{"compound": "CuGa2Te4", "space_group": "C2", "method": "HSE", "remark": "doubtful: it includes the strain energy of another functional's geometry", "relative energy vs. I-42m ordering [meV/atom]": 3.334}
{"compound": "CuGaSe4Zn2", "space_group": "Pmm2", "method": "HSE", "remark": "doubtful: it includes the strain energy of another functional's geometry", "relative energy vs. I-42m ordering [meV/atom]": 42.68}
{"compound": "GaHg2NaS4", "space_group": "C2", "method": "GGA-PBEsol", "relative energy vs. I-42m ordering [meV/atom]": 22.99}
{"compound": "C4Cu4Lu3Y", "space_group": "Cmmm", "method": "r²SCAN", "relative energy vs. I-42m ordering [meV/atom]": 1.882}
{"compound": "ordered Ir3Sn0.5Ge0.5", "space_group": "P4/nbm", "method": "vdW-DF-C09", "remark": "doubtful: it includes the strain energy of another functional's geometry", "relative energy vs. I-42m ordering [meV/atom]": -8.368}
{"compound": "Hg3S4Sn", "space_group": "I-42m", "method": "r²SCAN", "remark": "doubtful: it includes the strain energy of another functional's geometry", "relative energy vs. I-42m ordering [meV/atom]": -0.002}
{"compound": "MgTl2HfTe4", "space_group": "P42/mcm", "method": "SCAN", "remark": "doubtful: it includes the strain energy of another functional's geometry", "relative energy vs. I-42m ordering [meV/atom]": 99.62}
{"compound": "MgGa2SnN4", "space_group": "Pmm2", "method": "RPA@r2SCAN", "relative energy vs. I-42m ordering [meV/atom]": 44.12}